First-principles data

MeSO3H adsorbed on amorphous SiO2 with 4.1 Si-CH3 per nm², molecular adsorbate, areal density 0.69 nm⁻² by r2SCAN+rVV10 (remark: one small patch, and a learned potential made the glass) -> shortest H-bond donated by the adsorbate (O–H···O, H···acceptor distance) 1.82 Å, largest S-O bond length change upon adsorption -0.028 Å, largest O-H bond length change upon adsorption 0.018 Å